First-principles data

Q: What does r2SCAN give for C2CeCo (space group No. 9)?
A: The shear modulus μ is 82.6 GPa, the Young's modulus (Y) is 209 GPa, the Poisson's ratio ν is 0.27, the density ρ is 7.25 g/cc, the incompressibility K is 148 GPa and the universal anisotropy factor A_U is 0.31.

Q: What does r2SCAN give for HfNiScSi2 (space group No. 12)?
A: The shear modulus μ is 91.2 GPa, the Young's modulus (Y) is 228 GPa, the Poisson's ratio ν is 0.25, the density ρ is 7.17 g/cc, the incompressibility K is 150 GPa and the universal anisotropy factor A_U is 0.08.

Q: What does r2SCAN give for Mg4In2Sn3 (space group P-1)?
A: The shear modulus μ is 14.1 GPa, the Young's modulus (Y) is 38.5 GPa, the Poisson's ratio ν is 0.37, the density ρ is 5.31 g/cc, the incompressibility K is 48.0 GPa and the universal anisotropy factor A_U is 0.41.

Task: estimate the r2SCAN result for Sm3FeAlS7 (space group P63).
Answer: shear modulus μ 31.5 GPa, Young's modulus (Y) 81.4 GPa, Poisson's ratio ν 0.29, density ρ 4.92 g/cc, incompressibility K 65.7 GPa and universal anisotropy factor A_U 0.12

Task: estimate the r2SCAN result for MgGeB2O6 (space group C2/c).
Answer: shear modulus μ 118 GPa, Young's modulus (Y) 295 GPa, Poisson's ratio ν 0.25, density ρ 4.09 g/cc, incompressibility K 192 GPa and universal anisotropy factor A_U 0.39

Q: What does r2SCAN+rVV10 give for K2MnP2S6 (space group No. 14)?
A: The shear modulus μ is 11.7 GPa, the Young's modulus (Y) is 29.8 GPa, the Poisson's ratio ν is 0.28, the density ρ is 2.43 g/cc, the incompressibility K is 20.0 GPa and the universal anisotropy factor A_U is 1.9.

Task: estimate the r2SCAN result for Hf3Ni2Zr2 (space group No. 12).
Answer: shear modulus μ 44.5 GPa, Young's modulus (Y) 119 GPa, Poisson's ratio ν 0.34, density ρ 10.3 g/cc, incompressibility K 123 GPa and universal anisotropy factor A_U 0.13

Task: estimate the r2SCAN result for Ca8In (space group No. 139).
Answer: shear modulus μ 12.7 GPa, Young's modulus (Y) 31.6 GPa, Poisson's ratio ν 0.24, density ρ 2.10 g/cc, incompressibility K 20.7 GPa and universal anisotropy factor A_U 2.2

Task: estimate the r2SCAN result for Fe11Co5 (space group P4/mmm).
Answer: shear modulus μ 110 GPa, Young's modulus (Y) 278 GPa, Poisson's ratio ν 0.27, density ρ 8.25 g/cc, incompressibility K 197 GPa and universal anisotropy factor A_U 0.39

Task: estimate the r2SCAN result for CaAgSn (space group P-6m2).
Answer: shear modulus μ 33.3 GPa, Young's modulus (Y) 82.4 GPa, Poisson's ratio ν 0.24, density ρ 6.01 g/cc, incompressibility K 48.4 GPa and universal anisotropy factor A_U 0.36

Q: What does r2SCAN give for Ge13PRhSi17 (space group No. 6)?
A: The shear modulus μ is 57.6 GPa, the Young's modulus (Y) is 142 GPa, the Poisson's ratio ν is 0.23, the density ρ is 3.86 g/cc, the incompressibility K is 88.3 GPa and the universal anisotropy factor A_U is 0.32.

Task: estimate the r2SCAN result for CRh6Zr2 (space group No. 225).
Answer: shear modulus μ 102 GPa, Young's modulus (Y) 269 GPa, Poisson's ratio ν 0.31, density ρ 10.5 g/cc, incompressibility K 240 GPa and universal anisotropy factor A_U 0.14